First-principles data

A surface Pt atom (bonded to 9 Pt, and to F of the adsorbate; 0.1 Å above the adsorbate-free surface's top heavy atom) beside adsorbed atomic F on bare Pt(111) (coverage 0.94 per nm²) was studied in r2SCAN on r2SCAN+rVV10 geometries, where its Bader charge on Pt in the ground state equals 0.31 e and its QTAIM charge of Pt in the presence of the core hole, including the hole's charge equals 0.29 e.